First-principles data

TaNb6In in Pm-3, neutral nitrogen interstitial, 32-atom host supercell, chemical potentials taken from the elemental phases | MACE-MPA-0 (machine-learned potential) | energy of formation: -1.55 eV
Ru2Cu7Al3 in P3m1, neutral copper vacancy (next to 3 Al and 8 Cu), 36-atom host supercell, chemical potentials taken from the elemental phases | optB88-vdW (remark: doubtful: it includes the strain energy of another functional's geometry) | energy of formation: 0.05 eV
In5GaP2As4 in P3m1, neutral In vacancy (site 5 of 5), 48-atom cell, from the pure elements | r2SCAN (remark: doubtful) | energy of formation: 3.57 eV
Sc2HfGa5 in I4mm, neutral gallium-on-hafnium antisite, 64-atom host supercell, chemical potentials taken from the elemental phases | PBEsol | energy of formation: 0.91 eV